First-principles data

Q: What does r²SCAN+SOC give for Zn2Pb3S3Se2 (space group R-3m) (remark: doubtful: the gap is so narrow that the bands may be crossed or inverted)?
A: The calculated smallest direct gap is 0.580 eV.